Calculated properties

Hf1 O2 (Pca2_1, #29), Si incorporated on the Hf sublattice complexed with a vacancy on the O sublattice (Si_Hf–V_O), charge +1, spin 1/2, on the O site with 4 Hf at a mean 2.18 Å, about C1 symmetry, nucleus: O with 3 Hf at 2.04 to 2.14 Å, 5.08 Å from the atom with the most spin | DD-PBE0 on HSE06 geometries (remark: the electron may be partly the host's own) | isotropic part of the ¹⁷O hyperfine tensor: -9.53 MHz | A_dip(¹⁷O) (A∥ = A_iso + 2A_dip): -1.74 MHz | ¹⁷O nuclear quadrupole coupling e²Qq/h: 2.00 MHz | spin density integrated over the atom's Voronoi cell: 0.012 electrons